DFT results

According to r²SCAN+rVV10, tetragonal TiS2 in P42/mnm has a theoretical band gap of 0.00 eV. In experiments on TiS2 (C6, P-3m1), the optical gap is 0.7 eV (298 K, Ti1+xS2, x near 0).
According to PBEsol, rhombohedral Ge2Si3C2 in R3m has a softest optical mode frequency at q = 0 (negative if unstable) of 43.08 cm-1.
At the vdW-DF3-opt2 level, Nb3W in Pm-3n shows an atomic volume of 17.5 Å³ per atom.
According to rVV10, HRhS2 in Pmn21 has a bulk modulus K of 45 GPa.
At the N12 level, rhombohedral AlGaP2 in R3m (ε_biax = -0.75% in the (0001) plane) shows an E_strain of 1.575 meV per atom and a ⟨σ∥⟩ (tension positive) of -1.573 GPa.
According to r2SCAN, Sr2HgO2Cl2 in C2/m (+1% biaxial strain in the (001) plane, other dimensions held) (remark: without LO-TO splitting) has an ω_max(Γ) of 603 cm-1.
According to PET-OMat-S (machine-learned potential), tetragonal Al2Ru3W in P4/mmm (ε_biax = +1% in the (100) plane) has a softest optical mode frequency at q = 0 (negative if unstable) of 99.60 cm-1.
At the HSE06 level, tetragonal Au2VNb2 in I4/mmm (remark: without LO-TO splitting) shows an ω_max(Γ) of 290 cm-1.
According to r²SCAN+rVV10+SOC, tetragonal Al2CuAgTe4 in I-4 (ε_biax = +1% in the (100) plane) has an atomic volume of 28.8 Å³ per atom.
At the r2SCAN level, tetragonal ZnMgSeS in I41md shows a formation energy of -1.07 eV/atom.
According to AM05, trigonal BiNbBaO6 in P312 has an electron effective mass m* of 0.49 m₀.
According to vdW-DF-cx, rhombohedral Ge2Bi2STe4 in R3m has a theoretical band gap of 0.52 eV.
According to r2SCAN, rhombohedral Sc2MgSiO6 in R-3 has a formation energy of -3.32 eV/atom.
At the PBEsol level, tetragonal Al3CuAs2Te2 in P-4m2 (remark: doubtful) shows a mean high-frequency relative permittivity of 10.06 and a long-wavelength refractive index n∞ averaged over polarisation directions of 3.172.
At the SevenNet-0 (machine-learned potential) level, HfTiN2 in P-3m1 shows a second-order elastic constant C44 of 114.9 GPa, a Voigt-Reuss-Hill Poisson ratio ν_VRH of 0.314, a longitudinal sound speed in the polycrystalline material of 6.658 km/s, a vt (polycrystal) of 3.466 km/s and a θD^el of 523.8 K.
At the HSE06 level, orthorhombic CuAg7 in Fmmm shows an atomic volume of 17.1 Å³ per atom.
According to HSE06+D3(BJ), 3R-WS2 in R3m has a theoretical minimum direct band gap of 2.527 eV. In experiments on WS2 (R3m), the smallest direct gap is 2.06 eV (3R, 77 K, A exciton transition energy, exciton binding not added).
At the AM05 level, monoclinic CdNaRbO2 in C2/m shows a theoretical band gap of 1.05 eV.
According to Stillinger-Weber (force field), tetragonal Zn2SeTe in I-42d has a second-order elastic constant C44 of 38.61 GPa, a Voigt-Reuss-Hill Poisson ratio ν_VRH of 0.313, a longitudinal sound speed in the polycrystalline material of 4.632 km/s, a vt (polycrystal) of 2.418 km/s and a θD^el of 273.3 K.
According to r2SCAN, tetragonal Cu3V in I4/mmm has a theoretical band gap of 0.00 eV.
At the evGW@r²SCAN level, monoclinic ZnHg2CdS4 in Cm (-1.5% strain applied along the [100] axis) shows a theoretical minimum direct band gap of 1.379 eV.
At the LAK level, TiCrNiAl in F-43m (+2.4% uniaxial strain along [001], other dimensions held) shows a total magnetic moment per atom of 1.25 μ_B/atom.
At the r2SCAN level, BaCa3Te4 in P4/mmm shows a formation energy of -1.92 eV/atom.
According to r2SCAN, Hf3Co4Zn in R-3m has an atomic volume of 14.6 Å³ per atom.
At the r2SCAN level, cubic Ga3AlPt4Ge4 in P-43m (+2% strain applied along the [001] axis) shows a softest optical mode frequency at q = 0 (negative if unstable) of 81.70 cm-1.
According to PET-OMat-S (machine-learned potential), tetragonal Rh2CoTi3 in P4/mmm (remark: without LO-TO splitting) has an ω_max(Γ) of 270 cm-1.
At the r2SCAN level, tetragonal AgNa2PoF in P4/mmm shows a DOS within ~0.4 eV of EF of 0.069 states/eV per atom.
According to mTASK, tetragonal GaIn3Sb4 in P-4m2 has a theoretical band gap of 0.25 eV.
According to LDA, AuSnSb in Pmn21 has an atomic volume of 25.1 Å³ per atom.
At the PET-OMat-S (machine-learned potential) level, cubic PtTi3 in Pm-3n (shear strain of +3% between the [001] and [110] directions) shows a softest optical mode frequency at q = 0 (negative if unstable) of 111.0 cm-1.
According to HSEsol, tetragonal Ti3ZrN4 in I4/mmm has a theoretical band gap of 0.00 eV.
At the r2SCAN level, orthorhombic PbSi4C in Imm2 (-3.6% strain applied along the [010] axis) shows a softest optical mode frequency at q = 0 (negative if unstable) of 71.14 cm-1.